When Ba7Au2N2 in C2/m is calculated with r2SCAN, the magnetic moment is 0.0 μB per atom.

When Li2PuI6 in P-31m is calculated with r2SCAN+rVV10, the magnetic moment is 0.0 μB per atom.